Computed values

According to r2SCAN, tetragonal YScCu₂ (No. 123) has a ρλ along the worst axis of 14.9 ×10⁻¹⁶ Ω m².

According to r2SCAN, trigonal Sc₆Sn₂O (No. 164) has a ρλ along the worst axis of 35.0 ×10⁻¹⁶ Ω m² and a current spin polarization of -15 %.

According to r²SCAN+rVV10, Cs3Ca2Br4Cl3 (Immm) has a ΔE_hull of 8 meV/atom, an atomisation energy per atom of 3.79 eV/atom and a crystallographic density D_x of 3.48 g/cm^3.

According to r2SCAN, trigonal La₂RhGe₆ (No. 164) has a compression modulus of 85 GPa.

According to r²SCAN+rVV10, orthorhombic KGdHgSe₃ (No. 63) has a V/N of 28.3 Å^3/atom.

According to r²SCAN+U, monoclinic Yb₂Ti(BO₃)₂ (No. 12) has an electron effective mass at 22° from the normal to the ab plane of 0.80 m₀, an electron effective mass m_e* at 2° to [101̄] of 1.1 m₀ and an electron effective mass along the b axis of 2.2 m₀.

At the r²SCAN+rVV10 shifted to the HSE06 gap level, C7H4CoO2S (C2/c) shows a direct absorption edge (α = 1 μm⁻¹) of 3.12 eV, a computed offset of the absorption onset above the band gap of 0.01 eV, a direct absorption edge (α = 10 μm⁻¹) of 3.31 eV, a direct contribution to the absorption coefficient at 589 nm of 0.00 per μm and a photovoltaic efficiency limit of a 0.5 μm film from direct optical transitions of 3.2 %.

At the r²SCAN+SOC level, orthorhombic CoPd₃ (No. 25) shows a m_orb(Co) for M ∥ b of 0.089 Bohr magnetons and an orbital moment of Co for c-axis magnetisation of 0.095 Bohr magnetons.

According to r2SCAN, monoclinic Rb₃K₄AgCl₈ (No. 12) has a band gap E_g neglecting spin-orbit coupling (r2SCAN) of 3.81 eV.

At the r2SCAN level, tetragonal SrCu₂S₂ (No. 139) shows a shear modulus of 28.6 GPa, an elastic modulus (E) of 76.3 GPa, a Poisson's coefficient ν of 0.34, a crystallographic density D_x of 5.20 g/cm^3, a K of 77.1 GPa and a Ranganathan–Ostoja-Starzewski anisotropy index of 1.4.

According to r2SCAN, rhombohedral PbPuF₆ (No. 166) has a size of the spin moment per plutonium atom with spin-orbit interaction included of 3.35 Bohr magnetons and a total spin magnetic moment with spin-orbit coupling of 3.84 μB per formula unit.

According to r2SCAN, rhombohedral Li₅CuF₈ (No. 166) has a principal component of the electric field gradient at the copper site of -0.111 ×10²¹ V/m², an EFG asymmetry (Cu) of 0.13, a magnitude of the Cu quadrupole coupling constant of 0.592 MHz and a maximum copper nuclear quadrupole resonance (NQR) frequency of 0.297 MHz.